Calculated properties

clean monoclinic ZrO2(001), ordered monolayer of the alcohol C12H26O (R-OH → RO* + H*, R = dodecyl, H* on a surface anion), 3.73 molecules per nm², 1 per cell by rev-vdW-DF2 (remark: this kind of calculation missed its lab check) => z_max(molecules) − z_max(uncoated surface), excluding H atoms 10.9 Å
Rh(111) (clean surface), ordered monolayer of the phosphonic acid C11H26NO3P (R-PO(OH)2 → RPO3H* + ½ H2, R = 11-aminoundecyl), 3.22 molecules per nm², 1 per cell by rev-vdW-DF2 (remark: this kind of calculation missed its lab check) => z_max(molecules) − z_max(uncoated surface), excluding H atoms 12.1 Å
clean (10-10) facet of GaN, ordered monolayer of the thiol C12H10S (R-SH → RS* + H*, R = biphenyl-4-yl, H* on a surface anion), 4.06 molecules per nm², 2 per cell by rev-vdW-DF2 (remark: this kind of calculation missed its lab check) => z_max(molecules) − z_max(uncoated surface), excluding H atoms 9.2 Å
clean (100) facet of MgO, ordered monolayer of the carboxylic acid C11H5F17O2 (R-COOH → RCOO* + H*, R = 1H,1H,2H,2H-perfluorodecyl, H* on a surface anion), 3.25 molecules per nm², 2 per cell by rev-vdW-DF2 (remark: this kind of calculation missed its lab check) => z_max(molecules) − z_max(uncoated surface), excluding H atoms 14.6 Å
bare NiAl(110), ordered monolayer of the thiol C11H22S (R-SH → RS* + ½ H2, R = undec-10-enyl), 4.33 molecules per nm², 1 per cell by rev-vdW-DF2 (remark: this kind of calculation missed its lab check) => z_max(molecules) − z_max(uncoated surface), excluding H atoms 11.7 Å
bare Al(111), ordered monolayer of the thiol C10H5F17S (R-SH → RS* + ½ H2, R = 1H,1H,2H,2H-perfluorodecyl), 2.9 molecules per nm², 1 per cell by rev-vdW-DF2 (remark: this kind of calculation missed its lab check) => z_max(molecules) − z_max(uncoated surface), excluding H atoms 11.6 Å
Cu(100) (clean surface), ordered monolayer of the phosphonic acid C11H23O3P (R-PO(OH)2 → RPO3H* + ½ H2, R = undec-10-enyl), 5.26 molecules per nm², 2 per cell by rev-vdW-DF2 (remark: this kind of calculation missed its lab check; a proton has passed between the heads, so the equation gives their average form) => z_max(molecules) − z_max(uncoated surface), excluding H atoms 15.9 Å
clean (110) facet of RuO2, ordered monolayer of the alcohol C12H26O (R-OH → RO* + H*, R = dodecyl, H* on a surface anion), 3.4 molecules per nm², 2 per cell by rev-vdW-DF2 (remark: this kind of calculation missed its lab check; r2SCAN+rVV10's magnetism here may be an artefact; without spin, though the layer may be magnetic) => z_max(molecules) − z_max(uncoated surface), excluding H atoms 9.9 Å
bare Ir(111), ordered monolayer of the sulfonic acid C18H38O3S (R-SO3H → RSO3* + ½ H2, R = octadecyl), 3.93 molecules per nm², 1 per cell by rev-vdW-DF2 (remark: this kind of calculation missed its lab check) => z_max(molecules) − z_max(uncoated surface), excluding H atoms 19.1 Å
clean rutile SnO2(110) slab, ordered monolayer of the amine C12H27N (R-NH2 → RNH2*, R = dodecyl), 4.66 molecules per nm², 2 per cell by rev-vdW-DF2 (remark: this kind of calculation missed its lab check; sensitive to the slab's thickness; not every molecule is bonded to the surface) => z_max(molecules) − z_max(uncoated surface), excluding H atoms 13.5 Å
Ni(111) (clean surface), ordered monolayer of the phosphonic acid C11H25O4P (R-PO(OH)2 → RPO3H* + ½ H2, R = 11-hydroxyundecyl), 4.81 molecules per nm², 1 per cell by rev-vdW-DF2 (remark: this kind of calculation missed its lab check) => z_max(molecules) − z_max(uncoated surface), excluding H atoms 17.2 Å
bare Ru(0001), ordered monolayer of the sulfonic acid C10H5F17O3S (R-SO3H → RSO3* + ½ H2, R = 1H,1H,2H,2H-perfluorodecyl), 2.65 molecules per nm², 1 per cell by rev-vdW-DF2 (remark: this kind of calculation missed its lab check) => z_max(molecules) − z_max(uncoated surface), excluding H atoms 12.8 Å
Pt(111) (clean surface), ordered monolayer of the carboxylic acid C19H38O2 (R-COOH → RCOO* + ½ H2, R = octadecyl), 4.28 molecules per nm², 2 per cell by rev-vdW-DF2 (remark: this kind of calculation missed its lab check) => z_max(molecules) − z_max(uncoated surface), excluding H atoms 19.7 Å
bare tetragonal SrTiO3(001), TiO2-ended, ordered monolayer of the phosphonic acid C8H19O3P (R-PO(OH)2 → RPO3H* + H*, R = octyl, H* on a surface anion), 3.3 molecules per nm², 1 per cell by rev-vdW-DF2 (remark: this kind of calculation missed its lab check) => z_max(molecules) − z_max(uncoated surface), excluding H atoms 8.8 Å
Au(111) (clean surface), ordered monolayer of the carboxylic acid C12H24O3 (R-COOH → RCOO* + ½ H2, R = 11-hydroxyundecyl), 5.49 molecules per nm², 2 per cell by rev-vdW-DF2 (remark: this kind of calculation missed its lab check; without the herringbone reconstruction) => z_max(molecules) − z_max(uncoated surface), excluding H atoms 15.8 Å
hydroxylated wurtzite ZnO(0001), with 5.6 bridging OH per nm², ordered monolayer of the silanetriol C6H8O3Si (O-H* + R-Si(OH)3 → O-Si(OH)2R* + H2O, R = phenyl), 3.7 molecules per nm², 2 per cell by rev-vdW-DF2 (remark: this kind of calculation missed its lab check; the polar slab has an unscreened field; the silanes aren't cross-linked; protons moved, so the layer isn't quite the equation's product; includes a rearrangement of the surface) => z_max(molecules) − z_max(uncoated surface), excluding H atoms 5.8 Å
bare hexagonal La2O3(0001), ordered monolayer of the thiol C12H26S (R-SH → RS* + H*, R = dodecyl, H* on a surface anion), 4.99 molecules per nm², 2 per cell by rev-vdW-DF2 (remark: this kind of calculation missed its lab check; includes a rearrangement of the surface) => z_max(molecules) − z_max(uncoated surface), excluding H atoms 16.2 Å
clean (10-10) facet of AlN, ordered monolayer of the alcohol C12H26O (R-OH → RO* + H*, R = dodecyl, H* on a surface anion), 4.32 molecules per nm², 2 per cell by rev-vdW-DF2 (remark: this kind of calculation missed its lab check) => z_max(molecules) − z_max(uncoated surface), excluding H atoms 12.7 Å
clean (100) facet of TiC, ordered monolayer of the thiol C10H5F17S (R-SH → RS* + ½ H2, R = 1H,1H,2H,2H-perfluorodecyl), 2.68 molecules per nm², 1 per cell by rev-vdW-DF2 (remark: this kind of calculation missed its lab check) => z_max(molecules) − z_max(uncoated surface), excluding H atoms 11.4 Å
Co(0001) (clean surface), ordered monolayer of the phosphonic acid C6H6F9O3P (R-PO(OH)2 → RPO3H* + ½ H2, R = 1H,1H,2H,2H-perfluorohexyl), 2.72 molecules per nm², 1 per cell by rev-vdW-DF2 (remark: this kind of calculation missed its lab check) => z_max(molecules) − z_max(uncoated surface), excluding H atoms 9.4 Å
α-quartz SiO2(10-10) with 7.6 vicinal silanols per nm², ordered monolayer of the silanetriol C12H28O3Si (O-H* + R-Si(OH)3 → O-Si(OH)2R* + H2O, R = dodecyl), 3.82 molecules per nm², 1 per cell by rev-vdW-DF2 (remark: this kind of calculation missed its lab check; the silanes aren't cross-linked) => z_max(molecules) − z_max(uncoated surface), excluding H atoms 12.1 Å
clean alpha-Al2O3 (1-102), ordered monolayer of the alcohol C10H5F17O (R-OH → RO* + H*, R = 1H,1H,2H,2H-perfluorodecyl, H* on a surface anion), 2.05 molecules per nm², 1 per cell by rev-vdW-DF2 (remark: this kind of calculation missed its lab check) => z_max(molecules) − z_max(uncoated surface), excluding H atoms 9.3 Å
clean tetragonal W2N(001) with the β-Mo2N structure, ordered monolayer of the carboxylic acid C9H18O2 (R-COOH → RCOO* + ½ H2, R = octyl), 3.64 molecules per nm², 2 per cell by rev-vdW-DF2 (remark: this kind of calculation missed its lab check) => z_max(molecules) − z_max(uncoated surface), excluding H atoms 9.6 Å
clean (110) facet of RuAl, ordered monolayer of the amine C4H11N (R-NH2 → RNH2*, R = butyl), 3.19 molecules per nm², 2 per cell by rev-vdW-DF2 (remark: this kind of calculation missed its lab check; r2SCAN+rVV10's magnetism here may be an artefact) => z_max(molecules) − z_max(uncoated surface), excluding H atoms 5.1 Å